[LDA + Kubo-Greenwood on PBEsol geometries] elemental ruthenium [P6₃/mmc, hexagonal], sulfur atoms randomly occupying ruthenium lattice sites, defect-to-lattice-site ratio 3.1:100, frozen ions, orientationally averaged: ρ_0 = 27.0 micro-ohm cm, residual electrical resistivity normalized by defect concentration = 8.6 μΩ cm per % of sites
[LAK on r2SCAN geometries] amorphous oxide of In and Zn in the atomic ratio 1:5, O atom (bonded to 2 In and 2 Zn; 3.14 Å from the defect) at an O vacancy (charge 0; the missing O was bonded to 2 In and 2 Zn; nearest metals In at 1.5 Å, Zn at 2.0 Å, In at 2.5 Å, Zn at 2.5 Å and Zn at 3.3 Å) (remark: such values missed their lab check; a learned potential made the glass; includes a lasting rearrangement of the glass; the sign means little, as η is near 1): ¹⁷O quadrupole coupling constant (C_Q) = -1.78 MHz
[HSE06 on r2SCAN+rVV10 geometries] (Sc, H)-codoped Pbcn Hf₀.₅Zr₀.₅O₂ with 6.25% of the cations replaced by Sc and 3.12% of the anions by H, fully relaxed Hf₁₅Zr₁₅Sc₂O₆₂H₂ supercell, one special quasi-random structure (remark: not checked against measurements): calculated electronic band gap (counting any defect levels) = 5.96 eV
[DFT-PBEsol] (101) surface of α-cristobalite SiO₂ with 4.9 Q³ silanols/nm², band of the umbrella of CH3 bonded to Si (3 modes per cell) at the reacting site before the step O-SiMe3* + SiCl4 → O-SiCl3* + SiMe3Cl (earlier: SiMe3(NMe2) binds at O-H and loses NMe2 as HNMe2), 1.6 nm² surface cell (remark: such values missed their lab check in r2SCAN+rVV10): intensity-weighted average harmonic wavenumber = 1216 cm^-1
[LAK on r2SCAN geometries] amorphous oxide of In and Ga in the atomic ratio 1:1, O atom (bonded to 3 Ga; 3.01 Å from the defect) at an O vacancy (charge 0; the missing O was bonded to 1 In and 2 Ga; nearest metals Ga at 1.5 Å, In at 1.6 Å, Ga at 2.6 Å, Ga at 3.3 Å and In at 3.4 Å) (remark: such values missed their lab check; a learned potential made the glass): ¹⁷O quadrupole coupling constant (C_Q) = 5.90 MHz
[RPBE on r2SCAN geometries] Ni2Si [Pnma], Ru on Ni's site, the lowest of the inequivalent sites, rich limits set by the pure elements or spontaneous vacancies, ignoring other compounds (remark: not checked against measurements): heat of solution of bulk ruthenium at the Ni-rich limit = 0.05 eV, heat of solution of bulk ruthenium at the Si-rich limit = -0.72 eV
[LAK on r2SCAN geometries] amorphous mixed oxide of indium, gallium and zinc in the atomic proportions 1:1:4, O atom (bonded to 1 Ga and 2 Zn; 3.17 Å from the defect) at an O vacancy holding one H (charge -1; as H on metal; the missing O was bonded to 2 Ga and 2 Zn; nearest metals Zn at 1.3 Å, Ga at 1.9 Å, Ga at 2.4 Å, Zn at 2.5 Å and Zn at 2.9 Å) (remark: such values missed their lab check; a learned potential made the glass; metals trap two of the electrons, and in HSE06 such forms are almost never as stable as charge +1): ¹⁷O quadrupole coupling constant (C_Q) = 5.23 MHz
[binary-encounter-Bethe (BEB) theory on G0W0 levels//ωB97X-D3(BJ)] gaseous SnMe2(NH2), name: amidodimethyltin (remark: not checked against measurements): ionization rate constant K_iz for Maxwellian electrons at T_e = 2 eV = 7.7e-16 m³/s, ionization rate constant K_iz for Maxwellian electrons at T_e = 3 eV = 4.7e-15 m³/s, ionization rate constant K_iz for Maxwellian electrons at T_e = 5 eV = 2.5e-14 m³/s, ionization rate constant K_iz for Maxwellian electrons at T_e = 10 eV = 1.1e-13 m³/s
[harmonic transition-state theory on optB88-vdW//rev-vdW-DF2] reaction Al(CH3)3* → Al(CH3)2* + CH3* on Al-terminated RuAl(100) precovered with 1.9 chd per nm², 1.61 nm² cell, chd: 1,3-cyclohexadiene (remark: the same calculation in rev-vdW-DF2 missed its lab check on clean surfaces' barriers; the program warned about an electronic state): log10 of the backward rate constant in site⁻¹ s⁻¹ at 300 °C and unit coverages = 7.0
[hybrid DFT (HSE06)] cubic diamond (carbon), S_C-S_C, charge -1, spin 1/2, about Cs symmetry, nucleus: C with 4 C at 1.54 to 1.56 Å, 3.97 Å from the atom with the most spin: ¹³C hyperfine A-tensor eigenvalue closest to zero = 19.5 MHz, middle principal component of the carbon-13 HFC tensor (ordered by magnitude) = 19.6 MHz, principal ¹³C hyperfine coupling constant of largest magnitude = 25.1 MHz, core contribution to A_iso(¹³C) = -1.59 MHz
[DD-PBE0 on HSE06 geometries] monoclinic hafnium(IV) oxide [P2₁/c, monoclinic], Mg_Hf-Sc_Hf, charge 0, spin 1/2, about C1 symmetry, nucleus: O with 2 Hf at 2.01 to 2.09 Å and 1 Sc at 2.10 Å, 2.56 Å from the atom with the most spin: isotropic part of the ¹⁷O hyperfine tensor = -10.8 MHz, ¹⁷O anisotropic HFCC A_aniso (A∥ = A_iso + 2A_aniso) = -9.13 MHz, ¹⁷O quadrupolar coupling constant C_Q = 0.68 MHz, site spin magnetisation (Voronoi-cell integration) = 0.052 electrons
[r2SCAN+rVV10] polar orthorhombic (Pca21) HfO2 with Sc on 9.38% of the cation sites and V on 9.38% of the cation sites, stress-free, one quasi-random Hf26Sc3V3O64 cell, uniform polarization reversal with oxygen crossing the cation planes, through Pbcm: anion switching displacement relative to the cations (mean) = 0.782 Å, average effective charge carried by an anion during switching = -2.02 e
[optB88-vdW//rev-vdW-DF2] the reaction cyclo[CH2CH2CH2CH2CH]* → cyclo[CH2CH2CH2CHCH]* + H* on Hf/N-terminated HfN(100) (remark: not checked against measurements): reaction energy with each species adsorbed separately = 0.05 eV
[r2SCAN+rVV10] bare Mo(110), C atom (bonded to H and 2 C, and to 3 Mo of the surface) of intact adsorbed Ru(EtCp)2, coverage 0.89 per nm² (remark: partly dissociated, with a bond stretched by over 18%): interatomic distance between bonded C and H atoms = 1.11 Å, smallest bond length d(C–C) = 1.48 Å, upper end of the C–C bond-length range = 1.55 Å, shortest C(adsorbate)–Mo(surface) bond length = 2.38 Å, longest C–Mo bond length to the surface = 2.52 Å, perpendicular height above the outermost heavy atom of the adsorbate-free substrate = 1.9 Å
[LAK on r2SCAN geometries] amorphous mixed oxide of indium, gallium and zinc in the atomic proportions 2:1:2, O atom (neighbours Zn at 1.95 Å (which has 4 O), Ga at 2.02 Å (4 O), In at 2.18 Å (5 O), Zn at 2.23 Å (4 O); 2.81 Å from the defect) at an O vacancy holding one H (charge +1; as H on metal; the missing O was bonded to 1 Ga and 3 Zn; nearest metals Zn at 2.0 Å, Zn at 2.2 Å, Ga at 2.3 Å, Zn at 2.7 Å and Zn at 3.3 Å) (remark: such values missed their lab check; a learned potential made the glass): ¹⁷O quadrupole coupling constant (C_Q) = 3.75 MHz, electric-field-gradient (EFG) asymmetry η = 0.70
[r2SCAN+rVV10] ZnEt2 adsorbed on bare 4H-SiC(11-20), coverage 0.93 per nm², reacted: split into ZnC2H5 (on C and Si) and C2H5 (on Si), 1 Zn-C bond opened (remark: this method missed its lab check; other products may be lower): energy of reactive adsorption from the gas phase, negative for exothermic adsorption = -3.57 eV
[hybrid DFT (HSE06)] rutile tin(IV) oxide, Ag_Sn, total spin moment of 2 μB in the -1 charge state and 1 μB in the -2 charge state: mass-weighted lattice relaxation ΔQ between the -1 and -2 charge states = 1.49 amu^½ Å, peak atomic displacement for the -1/-2 charge-state pair = 0.17 Å
[r2SCAN+rVV10] NO adsorbed on bare hexagonal La₂O₃(0001), undissociated, 0.83 molecules/nm²: substrate deformation energy E_def,sub = 0.05 eV, adsorbate strain energy (distortion/interaction analysis) = 0.01 eV, interaction energy between the deformed adsorbate and the deformed surface = -0.46 eV, non-local dispersion part of the adsorption energy = -0.12 eV, ΔZPE of adsorption = 0.03 eV, top harmonic vibrational wavenumber of the adsorbate = 1826 cm^-1
[PBEsol + non-self-consistent spin-orbit coupling on rescaled r2SCAN geometries] OsAl [Pm3̄m, cubic], suspended (111)-oriented film, 1.12 nm in thickness,, 13 atomic planes, both outermost planes Al, [12̄1] transport at 300 K (remark: not checked against measurements): ballistic conductance per unit width at E − E_F = -0.2 eV = 10.8 G₀/nm, ballistic conductance per unit width at E − E_F = -0.1 eV = 10.7 G₀/nm, ballistic conductance per unit width at E − E_F = +0.1 eV = 9.43 G₀/nm, ballistic conductance per unit width at E − E_F = +0.2 eV = 9.34 G₀/nm
[DD-r2SCAN] monoclinic zirconium(IV) oxide, Y_Zr-Va_O, most favourable atomic arrangement for each defect charge (remark: not checked against measurements): lowest eigenvalue of the elastic dipole tensor in charge state +1, with the Fermi level at the VBM (positive for lattice expansion) = 3.7 eV, intermediate principal component of the defect elastic dipole in charge state +1, Fermi energy at the valence-band maximum, positive for a defect that expands the host = 6.8 eV, highest principal component of the elastic dipole tensor, P_max (charge state +1, Fermi level at the valence band maximum, positive for expansion of the host) = 7.7 eV
[RPBE on r2SCAN+rVV10 geometries] a shorted capacitor of polar (Pca21) Hf0.5Zr0.5O2 (111) between Pt(111) electrodes, 6 cation planes thick, ordered alloy, fcc Pt strained to fit the film, abrupt single-domain model, polarization counted from cubic fluorite, with 1 O added for each outermost cation at its top interface, polarized away from the top interface (remark: not checked against measurements; an electrode reconstructed): electric field across the film thickness (negative when opposing the polarisation) = -4.0 MV/cm
[DFT-PBEsol] B3 aluminium antimonide, Feᵢ, charge state 0, 2 unpaired spins: direction-independent on-site spring constant k of iron = 1.8 eV/Å²
[PBEsol ΔSCF on r2SCAN+rVV10 geometries] Si(100)-(2×1), with one F on each dimer atom, F atom (bonded to Si of the surface; one of 2 alike) of reacted SF6 (split into F4S (with no bond to the surface) and 2 × F (on Si)), coverage 0.85 per nm² (remark: not checked against measurements; other products may be lower): F 1s core-electron binding energy shift (ΔCEBE) relative to F bound to S in an isolated SF₆ molecule = -2.72 eV
[DFT (r2SCAN)] B at an Ru site in a-Ru₇₀Ta₃₀, site average (remark: this method missed its lab check; a learned potential made the glass; some hops differ from the host atom's; sites were chosen for an easy hop of the host's atom): vacancy-hop activation energy relative to Ru self-diffusion (migration barrier difference minus binding energy) = -0.39 eV